Calculated properties

InGaZnO₄ (amorphous), O atom (bonded to 2 Ga and 1 Zn; 3.41 Å from the defect) at an O vacancy holding one H (charge -1; as H on metal; the missing O was bonded to 3 In and 1 Zn; nearest metals Zn at 1.5 Å, Zn at 1.7 Å, Zn at 1.8 Å, Zn at 2.4 Å and Zn at 3.2 Å) by r²SCAN (remark: not checked against measurements; a learned potential made the glass; metals trap two of the electrons, and in HSE06 such forms are almost never as stable as charge +1; includes a lasting rearrangement of the glass; without the cell's charged background, about 0.2 eV higher per unit of positive charge; with the core hole its sign may differ) → initial-state O 1s core-level shift (CLS) from the mean O binding energy in the defect-free film -0.53 eV, defect-induced initial-state shift in the O 1s binding energy of the same atom 0.06 eV